PBEsol gives GaAlO3 (R32, No. 155) (R32 chemical order, 75% hetero-pairs) an energy difference ΔE with respect to the R-3 ordered configuration of 7.086 meV/atom.
PBEsol+D3(BJ) gives ZnSiCl6 (P3, No. 143) (remark: doubtful: it includes the strain energy of another functional's geometry) an energy difference ΔE with respect to the R-3 ordered configuration of 27.94 meV/atom.